Simulation summary

Lu6ZnInC2 (P4/mmm) | SCAN | DOS within ~0.2 eV of EF 0.631 states/eV per atom
TiVSi2 (No. 71), +3% uniaxial deformation along [001] | PW91 | DOS within ~0.2 eV of EF 0.639 states/eV per atom | avg. Fermi velocity vF 4.076 10⁵ m/s
Co4HfZrSi4 (No. 12), (010) in-plane biaxial strain of -1% | WC | DOS within ~0.2 eV of EF 0.539 states/eV per atom
cubic LaH3, +1% uniaxial deformation along [110] | PBE (remark: doubtful) | DOS within ~0.2 eV of EF 0.023 states/eV per atom
rock-salt InSe (No. 225) | r2SCAN | DOS within ~0.2 eV of EF 0.477 states/eV per atom | avg. Fermi velocity vF 8.559 10⁵ m/s
Cu6PbSb (No. 123) | PBE | DOS within ~0.2 eV of EF 0.295 states/eV per atom
high-temperature hexagonal CsCuCl3 (No. 194) | PBE (remark: doubtful) | DOS within ~0.2 eV of EF 0.817 states/eV per atom | largest single-site spin moment (m_max) 0.531 Bohr magnetons [measured: CsCuCl3 (hexagonal, P6122): ordered moment = 0.58 μB (for Cu, 4.2 K)]
HfSiGe2 (No. 115) | r2SCAN+SOC | DOS within ~0.2 eV of EF 0.302 states/eV per atom | avg. Fermi velocity vF 3.181 10⁵ m/s
Sr (No. 229), (001) in-plane biaxial strain of +0.8% | PBEsol+D3(BJ) | DOS within ~0.2 eV of EF 1.134 states/eV per atom
RuRhCo2 (No. 123) | r2SCAN | DOS within ~0.2 eV of EF 1.281 states/eV per atom | avg. Fermi velocity vF 3.180 10⁵ m/s | spin polarization near EF 1.13 % | largest single-site spin moment (m_max) 1.821 Bohr magnetons
Y2RhZn (P4/mmm) | PBE (remark: doubtful) | DOS within ~0.2 eV of EF 0.720 states/eV per atom | avg. Fermi velocity vF 4.121 10⁵ m/s
In2B2N3P (No. 156) | r2SCAN+D3(BJ) | DOS within ~0.2 eV of EF 0.244 states/eV per atom
Hf2ZrNiSi4 (Pm), +2% uniaxial strain along [010], other dimensions held | LDA | DOS within ~0.2 eV of EF 0.511 states/eV per atom
Ba2FeVO6 (Pmm2), -1.5% biaxial strain in the (100) plane | PBE | DOS within ~0.2 eV of EF 0.260 states/eV per atom | spin polarization near EF -36.62 % | largest single-site spin moment (m_max) 3.241 Bohr magnetons
TiTaCo6 (No. 123), [110], [001] shear strain component = +1.12% | LDA | DOS within ~0.2 eV of EF 1.115 states/eV per atom | strain energy Es 0.815 meV/atom | shear stress component 2.108 GPa
Nb2C (No. 164), -0.75% uniaxial deformation along [11-20] | PBEsol | DOS within ~0.2 eV of EF 0.467 states/eV per atom